Compound	Symmetry	System	Functional	Remark	Result
monoclinic HZO (HfZrO4)	Pc	W_Hf center, an ordered alloy	PBE0	some electrons of W_Hf(-6) may be the host's own; W_Hf(-6) may not be converged; the host may rearrange around W_Hf(-6)	metastable (5-/6-) thermodynamic transition level above the valence band edge 5.86 eV
monoclinic zirconium dioxide	P2_1/c	Ti_Zr–Ge_Zr complex	hybrid DFT (HSE06)	-	metastable (0/-) thermodynamic transition level above the valence band edge 4.05 eV; metastable (0/-) thermodynamic transition level below the conduction band edge 1.15 eV; metastable (-/2-) thermodynamic transition level above the valence band edge 3.37 eV; metastable (-/2-) thermodynamic transition level below the conduction band edge 1.84 eV